First-principles data

Q: What does r2SCAN+U give for Mg5VO6 (C2/m, #12)?
A: The B/G is 1.32, the longitudinal wave speed c_L is 9.33 km/s, the transverse speed of sound is 5.73 km/s, the average speed of sound is 6.33 km/s, the Θ_D is 891 K and the minimum lattice thermal conductivity κ_min is 2.6 W/(m K).

Q: What does DFT (r2SCAN) give for LaCr4C4 (I4/m, #87) (remark: metallic, and in good metals electrons carry most of the heat)?
A: The B/G is 1.89, the longitudinal wave speed c_L is 6.91 km/s, the transverse speed of sound is 3.84 km/s, the average speed of sound is 4.28 km/s, the Θ_D is 564 K and the minimum lattice thermal conductivity κ_min is 1.6 W/(m K).

Task: estimate the DFT (r2SCAN) result for Ta2VRu (Fm-3m, #225) (remark: metallic, and in good metals electrons carry most of the heat).
Answer: B/G 2.32, longitudinal wave speed c_L 5.17 km/s, transverse speed of sound 2.71 km/s, average speed of sound 3.03 km/s, Θ_D 361 K and minimum lattice thermal conductivity κ_min 0.94 W/(m K)

Q: What does r2SCAN+U give for BaSr2Mn2Si4O14 (C2, #5)?
A: The B/G is 2.32, the longitudinal wave speed c_L is 6.27 km/s, the transverse speed of sound is 3.28 km/s, the average speed of sound is 3.67 km/s, the Θ_D is 467 K and the minimum lattice thermal conductivity κ_min is 1.3 W/(m K).

Task: estimate the DFT (r2SCAN) result for LaY2Mg3Rh2Pt (Amm2) (remark: metallic, and in good metals electrons carry most of the heat).
Answer: B/G 2.71, longitudinal wave speed c_L 4.24 km/s, transverse speed of sound 2.11 km/s, average speed of sound 2.37 km/s, Θ_D 254 K and minimum lattice thermal conductivity κ_min 0.61 W/(m K)

Task: estimate the r2SCAN+U+rVV10 result for C4H6MnO6 (P212121, #19).
Answer: B/G 2.56, longitudinal wave speed c_L 4.81 km/s, transverse speed of sound 2.44 km/s, average speed of sound 2.73 km/s, Θ_D 386 K and minimum lattice thermal conductivity κ_min 1.2 W/(m K)

Task: estimate the DFT (r2SCAN) result for Sr2AgIn6 (P-3m1, #164) (remark: metallic, and in good metals electrons carry most of the heat).
Answer: B/G 2.68, longitudinal wave speed c_L 3.18 km/s, transverse speed of sound 1.59 km/s, average speed of sound 1.78 km/s, Θ_D 176 K and minimum lattice thermal conductivity κ_min 0.39 W/(m K)

Q: What does DFT (r2SCAN) give for lithium orthoantimonate (Li3SbO4) (P2/c, #13)?
A: The B/G is 1.52, the longitudinal wave speed c_L is 6.34 km/s, the transverse speed of sound is 3.75 km/s, the average speed of sound is 4.16 km/s, the Θ_D is 586 K and the minimum lattice thermal conductivity κ_min is 1.7 W/(m K).

Task: estimate the DFT (r2SCAN) result for InNbTeO5(TeO3) (Pca21, #29).
Answer: B/G 1.88, longitudinal wave speed c_L 4.65 km/s, transverse speed of sound 2.60 km/s, average speed of sound 2.89 km/s, Θ_D 362 K and minimum lattice thermal conductivity κ_min 0.97 W/(m K)

Task: estimate the DFT (r2SCAN) result for Sc3TaPd12 (P4/mmm, #123) (remark: metallic, and in good metals electrons carry most of the heat).
Answer: B/G 2.13, longitudinal wave speed c_L 5.14 km/s, transverse speed of sound 2.76 km/s, average speed of sound 3.09 km/s, Θ_D 368 K and minimum lattice thermal conductivity κ_min 0.95 W/(m K)

Task: estimate the r2SCAN+U result for ZrVO4 (P2/c, #13).
Answer: B/G 2.36, longitudinal wave speed c_L 8.19 km/s, transverse speed of sound 4.26 km/s, average speed of sound 4.77 km/s, Θ_D 650 K and minimum lattice thermal conductivity κ_min 2.0 W/(m K)

Task: estimate the DFT (r2SCAN) result for Ca2Ru2BP2 (C2/m) (remark: metallic, and in good metals electrons carry most of the heat).
Answer: B/G 2.02, longitudinal wave speed c_L 5.69 km/s, transverse speed of sound 3.11 km/s, average speed of sound 3.47 km/s, Θ_D 396 K and minimum lattice thermal conductivity κ_min 0.97 W/(m K)

Q: What does r2SCAN+rVV10 give for Nb2CS2 (R-3m, #166) (remark: metallic, and in good metals electrons carry most of the heat)?
A: The B/G is 1.56, the longitudinal wave speed c_L is 5.05 km/s, the transverse speed of sound is 2.97 km/s, the average speed of sound is 3.29 km/s, the Θ_D is 389 K and the minimum lattice thermal conductivity κ_min is 0.96 W/(m K).

Q: What does DFT (r2SCAN) give for TmPdGa (Pnma, #62) (remark: metallic, and in good metals electrons carry most of the heat)?
A: The B/G is 3.83, the longitudinal wave speed c_L is 3.83 km/s, the transverse speed of sound is 1.69 km/s, the average speed of sound is 1.90 km/s, the Θ_D is 213 K and the minimum lattice thermal conductivity κ_min is 0.57 W/(m K).

Task: estimate the DFT (r2SCAN) result for VNi9Sb2 (P4/mmm) (remark: metallic, and in good metals electrons carry most of the heat).
Answer: B/G 2.41, longitudinal wave speed c_L 5.69 km/s, transverse speed of sound 2.94 km/s, average speed of sound 3.29 km/s, Θ_D 427 K and minimum lattice thermal conductivity κ_min 1.2 W/(m K)

Task: estimate the DFT (r2SCAN) result for Sr3Mg2Cu2As4 (P-3m1, #164).
Answer: B/G 1.36, longitudinal wave speed c_L 4.93 km/s, transverse speed of sound 3.00 km/s, average speed of sound 3.32 km/s, Θ_D 345 K and minimum lattice thermal conductivity κ_min 0.74 W/(m K)

Q: What does DFT (r2SCAN) give for Fe7Ni3 (C2/m, #12) (remark: metallic, and in good metals electrons carry most of the heat)?
A: The B/G is 2.72, the longitudinal wave speed c_L is 5.83 km/s, the transverse speed of sound is 2.90 km/s, the average speed of sound is 3.25 km/s, the Θ_D is 428 K and the minimum lattice thermal conductivity κ_min is 1.3 W/(m K).
When Fe0.7Ni0.3 (alloy, fcc, Fm-3m) is measured, the longitudinal speed of sound is 4.65 km/s (polycrystal, 298 K, austenitic, 30% Ni, ultrasonic) and the transverse speed of sound is 2.69 km/s (polycrystal, 298 K, austenitic, 30% Ni, ultrasonic).

Task: estimate the r2SCAN+rVV10 result for CsScS2 (R-3m, #166).
Answer: B/G 1.61, longitudinal wave speed c_L 4.96 km/s, transverse speed of sound 2.89 km/s, average speed of sound 3.21 km/s, Θ_D 325 K and minimum lattice thermal conductivity κ_min 0.69 W/(m K)

Task: estimate the DFT (r2SCAN) result for SrCaCu (C2/m, #12) (remark: metallic, and in good metals electrons carry most of the heat).
Answer: B/G 1.93, longitudinal wave speed c_L 3.39 km/s, transverse speed of sound 1.88 km/s, average speed of sound 2.09 km/s, Θ_D 193 K and minimum lattice thermal conductivity κ_min 0.38 W/(m K)

Task: estimate the r2SCAN+rVV10 result for α-hydrogen iodate.
Answer: B/G 1.37, longitudinal wave speed c_L 3.43 km/s, transverse speed of sound 2.09 km/s, average speed of sound 2.30 km/s, Θ_D 300 K and minimum lattice thermal conductivity κ_min 0.81 W/(m K)
In the lab, HIO3 (P212121) shows a longitudinal speed of sound of 2.44 km/s (α).

Q: What does DFT (r2SCAN) give for CrPt9Sb2 (P4/mmm, #123) (remark: metallic, and in good metals electrons carry most of the heat)?
A: The B/G is 3.94, the longitudinal wave speed c_L is 3.99 km/s, the transverse speed of sound is 1.74 km/s, the average speed of sound is 1.96 km/s, the Θ_D is 232 K and the minimum lattice thermal conductivity κ_min is 0.65 W/(m K).

Task: estimate the r2SCAN+rVV10 result for Ba2CaGa2As4 (C2/m).
Answer: B/G 1.73, longitudinal wave speed c_L 3.97 km/s, transverse speed of sound 2.27 km/s, average speed of sound 2.52 km/s, Θ_D 251 K and minimum lattice thermal conductivity κ_min 0.53 W/(m K)

Task: estimate the DFT (r2SCAN) result for Ag3In2Sn2 (C2/m, #12) (remark: metallic, and in good metals electrons carry most of the heat).
Answer: B/G 5.75, longitudinal wave speed c_L 2.97 km/s, transverse speed of sound 1.12 km/s, average speed of sound 1.27 km/s, Θ_D 132 K and minimum lattice thermal conductivity κ_min 0.36 W/(m K)

Task: estimate the DFT (r2SCAN) result for Ta2Be (I4/mcm, #140) (remark: metallic, and in good metals electrons carry most of the heat).
Answer: B/G 1.53, longitudinal wave speed c_L 5.15 km/s, transverse speed of sound 3.04 km/s, average speed of sound 3.37 km/s, Θ_D 409 K and minimum lattice thermal conductivity κ_min 1.0 W/(m K)